DFT results

amorphous In-Ga-O (In:Ga = 3:1) containing one interstitial O2 molecule by HSE06 (relaxed in HSE06) (remark: a learned potential made the glass; not checked against measurements, and a related check on crystals missed) → standard deviation of the transition level ε(0/-1) over void-adjacent sites 0.36 eV, standard deviation of the transition level ε(-1/-2) over void-adjacent sites 0.20 eV